We ran GGA-PBEsol on SnHfPb2O6 in I4mm, #107 (at 4 GPa) and found that its change in volume is -2.458 %.
We ran GGA-PBE on PbCu2NP in P4/mmm, #123 (at 6 GPa) and found that its change in volume is -6.456 %.
When Hf2ZrMoN4 in P3m1 (at 2.5 GPa) is calculated with GGA-PBEsol, the change in volume is -0.897 %.
We ran GGA-PBE on Co4GeTi in P-6m2 (at 5 GPa) and found that its change in volume is -2.586 %.
When ZrGeSi2O8 in P3 (at 8 GPa) is calculated with r²SCAN, the change in volume is -16.29 %.
We ran r²SCAN on ScMg2PO2 in I4/mmm, #139 (at 4 GPa) and found that its change in volume is -3.061 %.
We ran GGA-PBE on Cd4S3Se in P3m1, #156 (at 2 GPa) and found that its change in volume is -3.563 %.
We ran r2SCAN+D3(BJ) on Sb2PI in P3m1 (at 4.5 GPa) and found that its change in volume is -9.094 %.
We ran GGA-PBE on PtCu in P4/mmm, #123 (at 3 GPa) and found that its change in volume is -1.515 %.
When KAgBrI in R3m (at 1.5 GPa) is calculated with GGA-PBE, the change in volume is -6.509 %.
When AlTi2C MAX phase (at 12 GPa) is calculated with GGA-PBE, the change in volume is -7.191 %.
We ran GGA-PBEsol on Sr2H2ClBr in P4mm (at 8 GPa) and found that its change in volume is -13.55 %.
When Ta2LiKO6 in R3, #146 (at 3 GPa) is calculated with GGA-PBEsol, the change in volume is -3.358 %.
When ReSTe in R3m, #160 (at 3 GPa) is calculated with PBE+D3(BJ), the change in volume is -4.357 %.
We ran LDA on SnTiSr2O6 in P4/mmm, #123 (at 8 GPa) and found that its change in volume is -3.854 %.
When t-hafnium oxide (at 7.5 GPa) is calculated with GGA-PBE, the change in volume is -3.788 %.
When NbKSe3 in R3m, #160 (at 4.5 GPa) is calculated with r²SCAN, the change in volume is -8.198 %.
We ran GGA-PBEsol on Nb2TaTiN4 in P4/mmm, #123 (at 3 GPa) and found that its change in volume is -0.886 %.
We ran GGA-PBEsol on BaCuTiO4 in I4mm (at 8 GPa) and found that its change in volume is -4.726 %.
We ran rev-vdW-DF2 on SnReSe4 in P-3m1 (at 1.5 GPa) and found that its change in volume is -3.512 %.
We ran GGA-PBE on Rb2Sn2H5Br in P4/mmm (at 3 GPa) and found that its change in volume is -12.26 %.
When Mo6WC7 in P-6m2, #187 (at 4 GPa) is calculated with GGA-PBEsol, the change in volume is -1.040 %.
When W2MoO9 in P4/mmm (at 3 GPa) is calculated with GGA-PBE, the change in volume is -1.291 %.
When AlGaB2N4 in P-6m2, #187 (at 2 GPa) is calculated with PBE+D3(BJ), the change in volume is -5.635 %.